Simulation summary

With SevenNet-0 (machine-learned potential), we obtain for the V_Ga^{0} defect (4-fold site) in gallium sulfide Ga3S4 (I41/amd) (S-rich environment, 28 atoms per supercell) a ΔEf of -1.97 eV.
With DFT-HSE06, we obtain for the (101) facet of CaPd4In2 intermetallic (I4/mcm) (11.6 Å thick film) a calculated VBM–CBM gap of 0.00 eV.
Calculations on the sodium thorium arsenide Na2ThAs2 (P-3m1) with MACE-MPA-0 (machine-learned potential) yield an elastic tensor component C44 of 27.83 GPa, a Poisson's ratio νH in the Hill approximation of 0.275, a longitudinal sound velocity vl (polycrystalline) of 3.889 km s⁻¹, a transverse elastic wave velocity in the polycrystal of 2.167 km s⁻¹ and a Debye temperature from elastic constants of 240.3 K.
Calculations on a neutral In vacancy (site 2 of 2) in Au12AgIn3 (Amm2) (32-atom cell) with DFT-r2SCAN yield a density of states within about 0.4 eV of the Fermi energy of 0.301 states/eV per atom.
With DFT-r2SCAN, we obtain for the (010) facet of La2CoAg intermetallic (P21/m) (4.5 Å thick film) (remark: doubtful) a density of states within about 0.2 eV of the Fermi energy of 0.598 states/eV per atom.
With BEEF-vdW, we obtain for Al5P2As3 (C2) (remark: doubtful) an electron band mass of 0.33 m_0.
With B1WC, we obtain for the V_O^{0} defect (site 1 of 5) in CoBiAsO5 (P-1) (simulation box of 32 atoms) a calculated widest gap in the density of states around EF of 3.026 eV, a calculated HOMO-LUMO gap of 3.026 eV, a net spin magnetic moment per cell of 12 Bohr magnetons and a largest on-site spin moment of 2.694 Bohr magnetons.
With MS2, we obtain for V substituting for Nb in C15 NbCr2 (Fd-3m) (1 in 8) a density of states within about 0.4 eV of the Fermi energy of 1.045 states/eV per atom.
With optB88-vdW, we obtain for the Pb_Sb defect (site 3 of 3) in lanthanum nickel antimonide La4Ni3Sb8 (Fmm2) (substituted fraction x = 1/16) (remark: doubtful: it includes the strain energy of another functional's geometry) a ΔE_sub of 0.99 eV.
With SCAN, we obtain for Be2GeSiAs2P2 (P1) a calculated VBM–CBM gap of 0.92 eV.
Calculations on Ge substituting for P (site 3 of 3) in In5GaP3As3 (Pmm2) (1 in 6) with r²SCAN+SOC (remark: doubtful: it includes the strain energy of another functional's geometry) yield a ΔE_sub of 1.46 eV.
Calculations on Cu substituting for Si in epsilon-FeSi (P213) (1 in 16) with PET-OMat-S (machine-learned potential) yield a ΔE_sub of 2.44 eV.
With DFT-PBEsol, we obtain for the (11-20) facet of mercury zinc oxide HgZnO2 (R-3m) (9.6 Å thick film) an EA of 4.49 eV.
Calculations on Al2NP (P3m1) with r²SCAN+D3(BJ) yield a calculated HOMO-LUMO gap of 0.188 eV.
With DFT-HSE06, we obtain for NbNi intermetallic (P4/mmm) a density of states within about 0.2 eV of the Fermi energy of 0.715 states/eV per atom and a Fermi velocity averaged over the Fermi surface of 5.689 10⁵ m/s.
With DFT-PBEsol, we obtain for Mg2La3Pt2AuIn(010) (Amm2) (19.7 Å thick film) a vacuum work function of 2.86 eV.
Calculations on K2P2O5F2 (C2/c) with DFT-HSE06 yield a calculated widest gap in the density of states around EF of 7.093 eV and a calculated HOMO-LUMO gap of 7.093 eV.
With DFT (LDA), we obtain for infinite-layer CaCuO2 a density of states within about 0.4 eV of the Fermi energy of 0.182 states/eV per atom.
Calculations on the (100) surface of YInV2O8 (I-4m2) (10.5 Å film) with DFT-HSE06 yield a calculated VBM–CBM gap of 4.20 eV.
With DFT-r2SCAN, we obtain for the Rh_Ga^{0} defect in RhZn2Ga intermetallic (P63/mmc) (32-atom supercell, referenced to the pure elements) (remark: doubtful) a ΔEf of -0.27 eV.
Calculations on the calcium mercury zinc sulfide Ca2Hg2Zn3S7 (Cm) with DFT-HSE06 yield a formation energy of -1.01 eV/atom.
With SevenNet-0 (machine-learned potential), we obtain for the P_C defect (site 2 of 2) in Si4C3Ge (Pmm2) (substituted fraction x = 1/12) a ΔE_sub of 0.44 eV.
With DFT-HSE06, we obtain for the (010) facet of W4Ni3 intermetallic (Cm) (6.6 Å thick film) a calculated VBM–CBM gap of 0.00 eV.
With DFT-HSE06, we obtain for the (110) facet of Ba4Mg3Ag intermetallic (P4/mmm) (14.8 Å thick film) (remark: doubtful: it includes the strain energy of another functional's geometry) a γ_surf of 0.42 J m⁻².
Calculations on InSb2Te3Se (Pm) with rev-vdW-DF2 yield a volume per atom of 30.5 A^3/atom.
Calculations on Sc6RuIr4 intermetallic (Immm) with DFT-PBEsol yield a volume per atom of 17.4 A^3/atom.
With DFT-HSE06, we obtain for the Nb_V defect (site 2 of 2) in V4MoRh5 intermetallic (P4/mmm) (Nb doping level: 25%) a density of states within about 0.4 eV of the Fermi energy of 0.723 states/eV per atom.
Calculations on CsCl-type LuCd(110) (15.3 Å thick film) with DFT-r2SCAN yield a calculated VBM–CBM gap of 0.00 eV.
Calculations on Sc substituting for Hf in HfNiAl5 (P4/mmm) (1 in 4) with r²SCAN-L (remark: doubtful: it includes the strain energy of another functional's geometry) yield a ΔE_sub of -0.47 eV.
Calculations on Ti6C3N2(110) (C2/m) (13.0 Å thick film) with PET-OMat-S (machine-learned potential) yield a γ_surf of 2.44 J m⁻².
With MACE-MPA-0 (machine-learned potential), we obtain for CdZn4O5 (I-4) a volume per atom of 13.2 A^3/atom.
Calculations on a neutral Ta-on-Zr antisite (site 2 of 2) in Zr3Ta5C8 (C2/m) (48-atom cell) with DFT-HSE06 yield a density of states within about 0.4 eV of the Fermi energy of 0.229 states/eV per atom.